Crystal; Symmetry; Functional; Result
LiCu2P2; I4/mmm; r2SCAN meta-GGA; "interband imaginary permittivity ε″ at 3 eV 10; interband imaginary permittivity ε″ at 5 eV 9.7"
CaSn2S5; Pmmn; r2SCAN+rVV10 shifted to the HSE06 gap; "static refractive index n(0) 2.32; high-frequency dielectric constant ε∞ 5.39; refractive index at 589 nm 2.50; double refraction at long wavelengths 0.116; birefringence (λ = 589 nm) 0.125; absorption threshold for vertical transitions at α = 1 μm⁻¹ 2.27 eV"
Nb3Co4Ga2; P-3m1; r2SCAN meta-GGA; "Nb-4d N(EF) per eV per Nb atom 0.61; Co-3d N(EF) per eV per Co atom 0.33; Ga-4s N(EF) per eV per Ga atom 0.021; Ga-4p N(EF) per eV per Ga atom 0.14"
Mg4PdSb; C2/c; r2SCAN meta-GGA; density of states at the Fermi energy 0.27 per eV per atom